Computed values

rutile magnesium fluoride, Mo interstitial defect (Mo_i) by DD-RSH-CAM (remark: this charge state isn't settled) -> shortest Mo–F bond length, q = +6 1.75 Å, shortest Mo–F bond length, q = +5 1.80 Å, shortest Mo–F bond length, q = +4 1.91 Å, shortest Mo–F bond length, q = +3 1.98 Å, shortest Mo–F bond length, q = +2 2.04 Å, shortest Mo–F bond length, q = +1 2.14 Å